Simulation summary

With r2SCAN+U, we obtain for Fe2Ba3Ge4O14 (#5) a magnetic moment per atom of 0.00 μB/atom. With HSE06, we obtain for Cs5KH6 (cesium potassium hydride) (#12) a calculated direct band gap of 3.28 eV and a calculated E_gap with SO coupling of 3.28 eV.